First-principles data

crystal  symmetry  theory  remark  ΔE<sub>mix</sub> vs. R3m V<sub>2</sub>GaC and R3m V<sub>2</sub>GaB [meV/atom]
V<sub>8</sub>Ga<sub>4</sub>BC<sub>3</sub>  No. 160  DFT (LDA)  doubtful: it includes the strain energy of another functional's geometry  -6.150
V8Ga4B3C  R3m  WC  doubtful: it includes the strain energy of another functional's geometry  -8.131